Computed values

formula & space group & case & theory & volume per atom [Å^3/atom] \\
\hline
Ge4S7Te & Pm & - & vdW-DF3-opt1 & 20.8 \\
Al$_3$Au$_5$CuZr$_3$ & Imm2, orthorhombic & - & DFT-PBEsol & 17.2 \\
GaPSSe$_3$ & P1, triclinic & - & PET-OMAD-S (machine-learned potential) & 24.4 \\
Cl$_4$Cs$_2$F$_2$Ge & I4/mmm, tetragonal & at a pressure of 1 GPa & optB88-vdW & 25.4 \\